DFT results

TmCrO3 [Pnma] | r2SCAN+U | mean spins with what they induce (Cr): 3 μB